Computed values

r2SCAN+rVV10 gives a rearranged form of fluorinated α-Al2O3(1-102), with terminal F and bridging F, after adsorbing 6.6 HF per nm² (cell area 1.22 nm²) (remark: a rebuilt layer, which a real surface needn't reach; from a provisional projection) a mean ICOHP before surface modification of the Al–F and Al–O backbonds that stay unbroken (surface Al that binds 1 of the added F atoms) of -5.75 eV and an avg. ICOHP of intact Al–F/Al–O back bonds, after modification, surface Al with 1 added F of -5.09 eV.
r2SCAN ΔSCF on HSE06 geometries gives a Hf atom (bonded to 6 O at 2.04 to 2.17 Å; 2.2 Å from the defect's centre; 6.2 Å into the monoclinic HfO2 from the other interface) at an O vacancy (charge +1; spin moment 1 μB; 5.9 Å into the monoclinic HfO2 from the interface) in a stack of HfO₂ (monoclinic, (001) orientation) on SiO₂ (amorphous) (remark: atoms' shifts narrowly missed their lab check; one small model of the interface; the mean of any spin-split line; includes a move of the unpaired electrons, which photoemission may not show; the frozen core made Hf's shifts 21% too large in test molecules) a Hf 4f core-level shift relative to the same atom in the defect-free structure of 0.03 eV.
ωB97X-D3(BJ) gives the gas-phase addition Mo((CH3)3CN)2Cl2 + HI → Mo((CH3)3CNH)((CH3)3CN)Cl2I a Hirshfeld partial charge on Mo in the reaction product of 0.68 e.
ωB97X-D3(BJ) gives the gas-phase ligand exchange Pt(CH3)F5 + Al(CH3)3 → Pt(CH3)2F4 + Al(CH3)2F a reacting Al-C bond distance in reactant 2 of 1.96 Å, a MBO of the reacting Al–C bond in reactant 2 of 1.05 and a Hirshfeld charge at the Al center of the second reactant of 0.59 e.
DFT-r2SCAN gives Ge on Si's site in Ti3SiC2 (P63/mmc) (remark: not checked against measurements) a solution energy of Ge relative to bulk Ge and bulk Si of -0.12 eV.
LC-ωPBE-D3(BJ)/SMD//B3LYP-D4 gives the aqueous cleavage of the Hf-O bond of HfF3-OSi(OH)3 (a cluster model of a silicate of Hf) by HF (3 further explicit waters, etchant at 1 mol/L, a path on which the metal first binds the new group) (remark: this method missed its lab check; the metal has fewer neighbors than in many solids, so may react far more easily than its film; the metal may hold too few waters; ωB97M-V's barriers on metals are below measured ones; forms with a further bridge, which can be much lower, were left out) a ΔG‡(25 °C, largest rise from reactants or any earlier minimum) of 34.5 kJ/mol and a decadic logarithm of the Eyring–Polanyi rate per bond in s⁻¹ at 25 °C with etchant at 1 mol dm⁻³ of 6.8.
HSE06 on r2SCAN geometries predicts that an In atom (bonded to 6 O; 3.88 Å from the defect) at an O vacancy holding two H (charge +2; as one H on metal and a hydroxyl; the missing O was bonded to 2 Ga and 1 Zn; nearest metals Ga at 1.8 Å, Zn at 1.9 Å, Ga at 2.8 Å, Ga at 3.2 Å and In at 3.5 Å) in amorphous indium gallium zinc oxide with an atomic ratio of In:Ga:Zn = 10:1:1 (remark: such values missed their lab check, which had only other elements; a learned potential made the glass) has a ¹¹⁵In C_Q of -164 MHz.
a mean-field microkinetic model on r2SCAN+rVV10//rev-vdW-DF2 (worse than guessing on published processes) gives thermal ALD of CuAl2 on Al-terminated θ-CuAl2(001) from [Cu(iPr-amd)]2, then Al(CH3CH(CH2)CH3)3 (doses: 10 Pa for 2 s then 100 Pa for 10 s, with 5 s purges, iPr-amd: N,N'-diisopropylacetamidinate) (remark: this model missed its lab check; the precursor already loosens a ligand as it lands; the model has no sink for the precursor's carbon, so any that stays limits growth; saturation is unsure, as dense layers rebuild the surface; the cycles deposit an excess of the co-reactant's metal, with solid AlN favoured; the co-reactant alone keeps depositing its own metal; not yet steady) a net Al atom uptake per ALD cycle at 400 °C of 170 atoms/nm² and a net Cu atom uptake per ALD cycle at 400 °C of 0.0070 atoms/nm².
ωB97M-V//r2SCAN+rVV10 predicts that SiH2(NEt2)2 adsorbed on bare rutile SnO2(110) (undissociated, 0.58 molecules/nm²) (remark: not checked against measurements; depends on the slab's thickness; at best metastable, as a reacted form is lower in r2SCAN+rVV10) has an energy of adsorption, negative when adsorption is favorable of -1.95 eV.
rev-vdW-DF2 gives adsorbed COOH on ZrSi₂(021) (axes c < a < b) with Si termination a smallest bond length between O of the adsorbate and Zr of the surface of 2.26 Å, a smallest bond length between C of the adsorbate and Si of the surface of 1.92 Å, a d_max(O-C) within the adsorbate of 1.33 Å and an O–H bond distance in the adsorbate of 0.98 Å.
rev-vdW-DF2 predicts that the decomposition Mo((CH₃)₃CN)2(N(CH₃)₂)2(a) → Mo((CH₃)₃CN)2(N(CH₃)₂)(a) + N(CH₃)₂(a) on pre-covered Mo(110), 9.1 CO nm⁻² (A = 1.75 nm²) (remark: this method missed its lab check on clean surfaces' barriers) has a barrier height from the adsorbed reactant to the transition state of 0.02 eV.
PBEsol on HSE06 geometries gives a Cl–C defect pair (ClO–CO) in monoclinic gallium oxide (charge 0, spin 1/2, on the O site with 3 Ga at a mean 1.91 Å and the O site with 4 Ga at a mean 2.01 Å, about Cs symmetry, nucleus: Ga with 5 O at 1.91 to 2.09 Å and 1 C at 2.19 Å, 2.19 Å from the atom with the most spin) (remark: this charge is never the stable one; the isotropic part lacks core polarization) a gallium-69 contact hyperfine constant of 383 MHz and a Ga-69 dipolar hyperfine constant A_dip (A∥ = A_iso + 2A_dip) of 31.4 MHz.
HSE06 on r2SCAN geometries gives an O atom (neighbours Ga at 1.81 Å (which has 4 O), Zn at 2.06 Å (3 O), In at 2.44 Å (6 O), In at 2.44 Å (6 O); 3.13 Å from the defect) at an O vacancy with one H 2.1 Å away (charge -1; as H on metal; the missing O was bonded to 3 In and 1 Zn; the metals nearest to the vacant site are Zn at 1.7 Å, In at 1.7 Å, In at 2.1 Å, In at 2.6 Å and Zn at 3.6 Å) in amorphous indium gallium zinc oxide with an atomic ratio of In:Ga:Zn = 2:1:2 (remark: such values missed their lab check; a learned potential made the glass; it may ionize in a larger cell; metals trap two of the electrons, and in HSE06 such forms are almost never as stable as charge +1) a ¹⁷O NMR quadrupolar coupling parameter C_Q of -3.20 MHz and a quadrupolar asymmetry of 0.49.
LAK on r2SCAN geometries gives a Zn atom (bonded to 4 O at 1.91 to 2.08 Å) in non-crystalline Ga-Zn oxide of metal composition Ga:Zn = 1:2 (quenched structure 6, no defects) (remark: such values missed their lab check; a learned potential made the glass) a ⁶⁷Zn quadrupole coupling constant (C_Q) of 22.9 MHz.
DFT-HSE06 gives an O atom (bonded to 1 H at 0.99 Å, 1 Zn at 1.97 Å and 1 In at 2.16 Å; bonded to the added H; 6.3 Å into the amorphous InGaZn4O7 from the interface) at N on O's site with added H (charge +3; spin moment 1 μB; 5.8 Å into the amorphous InGaZn4O7 from the interface) in a stack of amorphous Al2O3 on amorphous InGaZn4O7 (remark: one small model of the interface; includes a wider rearrangement of the stack; atoms move off their sites) an IAO atomic charge of oxygen in the electronic ground state of -0.97 e.
DFT-r2SCAN predicts that a Ga atom (bonded to 4 O; 3.73 Å from the defect) at an O vacancy holding one H (charge +1; as H on metal; the missing O was bonded to 1 In, 1 Ga and 2 Zn; nearest metals Ga at 1.9 Å, Zn at 2.3 Å, In at 2.5 Å, Zn at 2.6 Å and Ga at 3.2 Å) in amorphous indium gallium zinc oxide with an atomic ratio of In:Ga:Zn = 3:2:1 (remark: such values missed their lab check; a learned potential made the glass; includes a lasting rearrangement of the glass) has a ⁷¹Ga NMR quadrupolar coupling parameter C_Q of -22.2 MHz and a quadrupolar asymmetry of 0.41.